Simulation summary

| compound | space group | case | expt. | method | remark | effective mass of electrons [m0] |
|---|---|---|---|---|---|---|
| SrPb2SnTe4 | P4/mmm | +0.75% shear strain between [110] and [001] | - | hybrid DFT (HSE06) | - | 0.15 |
| Ca2Al2Se3Te2 | P-3m1 | - | - | rev-vdW-DF2 | - | 0.36 |
| BaNiF6 | R-3m | +4.5% biaxial strain in the (0001) plane, other dimensions held | - | DFT (r2SCAN) | doubtful | 2.53 |
| Ga2S3 | I41md | -2% uniaxial strain along [001] | - | DFT-PBEsol | - | 0.28 |
| Ge2N2O | Imm2 | +1% biaxial strain in the (100) plane | - | r²SCAN+rVV10 | - | 0.32 |
| CsRbCdFeH6 | P3m1 | - | - | rSCAN | - | 1.50 |
| Pb3In4O9 (lead indium oxide) | R32 | - | - | DFT (r2SCAN) | - | 0.59 |
| Ca1 La1 P1 Te1 | R3m | - | - | DFT-PBEsol | - | 0.36 |
| ScHfTaO6 (scandium hafnium tantalum oxide) | P-31c | - | - | HLE17 | doubtful | 1.70 |
| MgAg2ZrSe4 (magnesium silver zirconium selenide) | I-4 | on the lattice of MgAg2TiSe4 | - | AM05 | - | 1.23 |
| Ge1 Mg3 O4 | R-3m | - | - | DFT (r2SCAN) | - | 1.02 |
| C2 Ge1 Si1 | P3m1 | at 2 GPa | - | DFT (r2SCAN) | - | 0.38 |
| MgAl2Se4 (magnesium aluminum selenide) | Ama2 | - | - | DFT (r2SCAN) | - | 0.25 |
| ScBi3Sb2Se9 | P3m1 | - | - | vdW-DF2 | - | 0.20 |
| RbCrTe2O8 | P-3 | - | - | DFT-PBEsol | doubtful: the gap is so narrow that the bands may be inverted | 0.57 |
| ZnZrO3 | Pnma | - | - | optB88-vdW | - | 0.44 |
| B1 In1 N1 P1 | C2/m | - | - | rev-vdW-DF2 | - | 0.45 |
| fluorite CaF2 | - | - | - | WC | - | 0.55 |
| InAlO3 | R3c | -1% biaxial strain in the (0001) plane | - | SCAN+rVV10 | - | 0.32 |
| Br1 Cl2 Cs1 | P6_3/mmc | +1% biaxial strain in the (0001) plane | - | GLLB-SC | - | 2.10 |
| H2 S1 Se3 V2 | Cm | - | - | TASK | doubtful | 0.91 |
| C8H4N2S2 | P21/c | at 1.5 GPa | - | rVV10 | doubtful | 4.00 |
| NaInS2 (sodium indium sulfide) | I-42d | - | - | DFT (r2SCAN) | - | 0.30 |
| H1 Nb1 S1 Se1 | R3m | -3% uniaxial strain along [11-20] | - | AM05 | doubtful | 0.65 |
| MgZnC (magnesium zinc carbide) | P-43m | - | - | DFT-PBEsol | - | 1.14 |
| Al2 S4 Te1 | C2/m | +1.5% shear strain between [010] and [100] | - | rev-vdW-DF2 | - | 0.38 |
| Tl6OSe2 | P-3m1 | - | - | MS2 | - | 0.19 |
| KTaN2 | Fd-3m | - | - | mBEEF | - | 0.47 |
| C15H7Cl2N4O2 | P2_1/c | - | - | r²SCAN+D4 | doubtful: the cell isn't fully relaxed | 1.08 |
| Mg2 Pb2 S1 Se3 | P4mm | - | - | WC | - | 0.56 |
| SrO (strontium oxide) | P6_3/mmc | -2% biaxial strain in the (11-20) plane | unstrained SrO (Fm-3m): electron mass = 0.77 m_e (polaron, Hall mobility) | DFT (LDA) | doubtful | 0.69 |
| O1 Se3 Sr4 | P4/mmm | - | - | DFT-PBEsol | - | 0.42 |